First-principles data

Task: estimate the DD-RSH-CAM result for antisite K on the Zn sublattice in ZnK₄As₂ in #166.
Answer: (-1/0) CTL above the VBM 1.93 eV and (-1/0) CTL below the CBM 0.14 eV

Task: estimate the PBE0 result for the Cl_O-Ca_Al complex in corundum (aluminum oxide).
Answer: (+1/+2) CTL above the VBM 0.69 eV and (0/+1) CTL above the VBM 1.22 eV

Task: estimate the HSE result for Cl on O's site in scheelite-type LuVO4 in I41/a.
Answer: (0/+1) CTL above the VBM 2.50 eV and (0/+1) CTL below the CBM 1.67 eV

Q: What does r²SCAN with HSE06 band edges give for As_Hf in NASICON-type NaHf2(AsO4)3 (remark: further charges may be stable)?
A: The (-1/+1) CTL above the VBM is 2.83 eV and the (-1/+1) CTL below the CBM is 3.36 eV.

Task: estimate the DD-RSH-CAM result for interstitial H in In3(PO4)2 in I-43d.
Answer: (-1/+1) CTL above the VBM 4.23 eV and (-1/+1) CTL below the CBM 1.47 eV

Q: What does r²SCAN give for the V_O-Nb_Hf complex in monoclinic hafnia in P2_1/c?
A: The (+2/+3) CTL above the VBM is 2.29 eV, the (+1/+2) CTL above the VBM is 2.77 eV, the (0/+1) CTL above the VBM is 3.20 eV, the (-1/0) CTL above the VBM is 3.86 eV, the (-2/-1) CTL above the VBM is 4.50 eV and the (-3/-2) CTL above the VBM is 4.65 eV.

Q: What does HSE give for Te_i in GaAlTe3 in Cc?
A: The (+1/+2) CTL above the VBM is 0.23 eV, the (+1/+2) CTL below the CBM is 1.18 eV, the (0/+1) CTL above the VBM is 0.28 eV and the (0/+1) CTL below the CBM is 1.12 eV.

Q: What does r²SCAN with HSE06 band edges give for V_Zn in ordered Mg0.5Zn0.5O in P3m1 (remark: further charges may be stable)?
A: The (-2/-1) CTL above the VBM is 2.22 eV and the (-2/-1) CTL below the CBM is 1.31 eV.

Q: What does r²SCAN with HSE06 band edges give for Si_Ga in ordered In0.5Ga0.5N in Pmc2_1?
A: The (0/+1) CTL above the VBM is 1.57 eV and the (0/+1) CTL below the CBM is 0.01 eV.

Task: estimate the r²SCAN+rVV10 with HSE06 band edges result for V_Mg in MgHgCd2Se4 in I-42m (remark: further charges may be stable).
Answer: (0/+2) CTL above the VBM 0.44 eV, (0/+2) CTL below the CBM 1.17 eV, (-2/0) CTL above the VBM 0.84 eV and (-2/0) CTL below the CBM 0.77 eV

Q: What does PBE0 give for the V_B-Be_B complex in hexagonal boron nitride (remark: Be_B–v_B can rearrange into a lower defect)?
A: The (-2/-1) CTL above the VBM is 3.50 eV.

Task: estimate the r²SCAN with HSE06 band edges result for V_K in KH4F5 in I4_1/a (remark: further charges may be stable).
Answer: (-1/0) CTL above the VBM 3.94 eV and (-1/0) CTL below the CBM 6.00 eV